First-principles data

thermal ALD of Ru on Ru(10-15) from Ru(C6H6)(chd), then O2, doses: 10 Pa for 2 s then 100 Pa for 10 s, with 5 s purges, chd: 1,3-cyclohexadiene by a mean-field microkinetic model on RPBE//rev-vdW-DF2 (worse than guessing on published processes) (remark: this model missed its lab check; every site acts as a step edge in the model; the precursor already loosens a ligand as it lands; the model has no sink for the precursor's carbon, so any that stays limits growth; saturation is unsure, as dense layers rebuild the surface; self-limited growth) → net Ru growth per cycle (200 °C) 7.0 atoms/nm²